First-principles data

BaCaPtAl in R3m, Sr at the Ba position, 1 out of 7
functional: HSE06
substitutional energy: -0.1 eV

RuCuSn₄ in Fmmm, Pb at the Sn position, 1 out of 16
functional: HSE06
N(E) within ~0.4 eV of E_F: 0.313 states/eV per atom

Sr₂H₃B₅O₁₁ in C2, N at the O position (site 6 of 6), 1 out of 22
functional: PBEsol
net spin magnetization integrated over the cell: 1 Bohr magnetons
maximum site-projected spin moment: 0.421 Bohr magnetons

CaHOF in Pmn2₁, (100) slab, slab thickness = 8.8 Å
functional: r2SCAN
E_surf: 0.9 J/m2

AuAlS₂ in R-3m, (11-20) slab, slab thickness = 12.3 Å
functional: PBEsol
E_surf: 0.6 J/m2

TiRh2Al in I4/mmm, neutral Ti-on-Al antisite, 32-atom cell, from the pure elements
functional: r2SCAN
E_form: 1.4 eV

Ni₆SbTe₂ in I4mm, (100) slab, slab thickness = 3.8 Å
functional: BEEF-vdW
N(E) within ~0.2 eV of E_F: 1.298 states/eV per atom

GdIrIn in P31m, Ni substituting for Ir (next to 6 Gd and 3 In), 1 in 9
functional: PBEsol+DMFT
maximum dynamically screened moment of a d shell in the paramagnetic state: 0.062 Bohr magnetons
maximum instantaneous local moment of a d shell: 0.990 Bohr magnetons

Hf₃Ir₃Co₃AlIn₂ in Imm2
functional: SevenNet-0 (machine-learned potential)
aggregate shear-wave velocity V_S: 1.381 km s⁻¹
θ_D from elastic constants: 185.7 K

Pt₂Cu₃ in P4₂/m, (001) slab, slab thickness = 7.6 Å
functional: r2SCAN
average nearest-neighbor distance: 2.531 Å
film thickness (nucleus to nucleus): 5.707 Å
shortest nearest-neighbor distance: 2.505 Å

PdAu₈, (110) slab, parent-cubic {100} orientation, with a thickness of about 12 Å
functional: r2SCAN
vacuum work function: 5.1 eV

C15 TiCo2 in Fd-3m, Re substituting for Ti, 12.5% Re
functional: PBEsol
remark: doubtful
net spin magnetization integrated over the cell: 6.438 Bohr magnetons

CdHg₄SSe₄ in I-4m2, (100) slab, slab thickness = 6.4 Å
functional: vdW-DF2
ionization potential: 5.6 eV

Ag₂Al₂STe₃ in C2, O at the S position, 1 out of 4
functional: MS0
remark: doubtful: it includes the strain energy of another functional's geometry
substitutional energy: -2.1 eV

Mg5ZnGa4 in P4/mmm, (110) surface, 9.3 Å film
functional: LDA
remark: doubtful: the cells may differ in a second way, such as a distortion that only some of them made, so their differences needn't come from the stated change
vacuum work function: 4.0 eV

NaAgTl₂F₆ in R3, O at the F position (2-fold site), 1 out of 18
functional: optB88-vdW
net spin magnetization integrated over the cell: 1 Bohr magnetons
maximum site-projected spin moment: 0.452 Bohr magnetons

θ-alumina, (100) slab, slab thickness = 17.2 Å
functional: HSE06@PBE
theoretical band gap E_g: 6.2 eV
measured: bulk Al2O3 (θ, C2/m): band gap 7.4 eV

Ti2AlC MAX phase in P63/mmc
functional: LDA
N(E) within ~0.4 eV of E_F: 0.413 states/eV per atom

Sc2ZrS3 in P63/mmc, neutral S vacancy (next to 3 Sc and 3 Zr), 36-atom cell
functional: r2SCAN
mean outward NN displacement Δr around the defect: -0.030 Å
largest displacement of a host atom: 0.136 Å

Pd₆AgZn₂ in Fmmm
functional: PET-OMAD-S (machine-learned potential)
min. optical phonon freq. at Γ (imag. as negative): 85.55 1/cm

HfNbN2 in Pbcm, (100) surface, 12.2 Å film
functional: HISS+SOC
N(E) within ~0.2 eV of E_F: 0.299 states/eV per atom

AuCu4In in F-43m
functional: r2SCAN
lattice parameter along the a axis: 6.962 Å

CoNi₂Sn₄ in C2/m, (001) slab, slab thickness = 5.0 Å
functional: PBEsol
E_surf: 1.0 J/m2

TiRu5Si4 in P4/mmm, (110) surface, 8.3 Å film
functional: r2SCAN+SOC
remark: doubtful: it includes the strain energy of another functional's geometry
E_surf: 1.8 J/m2